Calculations on a W atom (bonded to 2 O at 2.08 to 2.11 Å and 8 W at 2.74 to 3.40 Å; 2.4 Å from the defect's centre; in the electrode's outer plane that the polarization points towards) at an O vacancy (2.1 Å into the orthorhombic Hf0.5Zr0.5O2 from the electrode's outer plane that the polarization points towards) in a stack of W(001)/o-Hf0.5Zr0.5O2/W(001) capacitor with an excess of 6.0 O/nm² with LAK ΔSCF on r2SCAN geometries (remark: atoms' shifts narrowly missed their lab check; one small model of the interface; the stack has a lower, rebuilt form) yield a W 4f core-level shift (CLS) referenced to the same atom in the defect-free cell of -0.17 eV. With r2SCAN ΔSCF, we obtain for La on Hf's site next to W on Hf's site in monoclinic HfO2 (space group P21/c) (charge +1, atom: W with 7 O at 1.86 to 2.24 Å, part of the defect) (remark: such values missed their lab check, which had only other elements) a ΔEB(W 4f) relative to W_Hf (q = +2) of -0.34 eV, an initial-state term of ΔEB(W 4f) (reference: W on the Hf site, defect charge +2) of -0.38 eV and a W 4f XPS shift due to final-state effects (referenced to tungsten substituting for hafnium in the +2 charge state) of 0.04 eV. With HSE06 ΔSCF on HSE06+D3(BJ) geometries, we obtain for a W atom (bonded to 5 Se at 2.47 to 2.54 Å; 3.0 Å from the defect's centre; 2.9 Å into the monolayer WSe2 from the other interface) at a Se vacancy with added 2 F (charge -2; 1.2 Å into the monolayer WSe2 from the interface) in a stack of monolayer WSe2 capped with amorphous HfO2 (remark: atoms' shifts narrowly missed their lab check; one small model of the interface) a W 4f core-level shift from the average line within undefected single-layer WSe2 of -1.27 eV.